r2SCAN+U run on monoclinic NiAc2CeO6 in C2/m finished: distance to the next valence band of its spin = 0.23 eV
r2SCAN+rVV10 run on monoclinic PuScK2Te4 in P2/m finished: distance to the next valence band of its spin = 0.17 eV
r2SCAN+U run on monoclinic ScVP2O8 in C2/m finished: distance to the next valence band of its spin = 0.49 eV
r2SCAN+U run on CaNiPtO4 in Imma finished: distance to the next valence band of its spin = 0.27 eV
r2SCAN+U run on monoclinic VCeNa2O4 in P2/m finished: distance to the next valence band of its spin = 0.01 eV
r²SCAN run on CsFeUN3 in P21/m finished: distance to the next valence band of its spin = 0.06 eV
r2SCAN+U run on monoclinic CoSr2F6 in P21/c finished: distance to the next valence band of its spin = 0.00 eV, distance to the valence top of the other spin = 0.59 eV
r2SCAN+rVV10 run on C10H12F6FeN4O6S2 in P-1 finished: distance to the next valence band of its spin = 2.83 eV, distance to the valence top of the other spin = 1.52 eV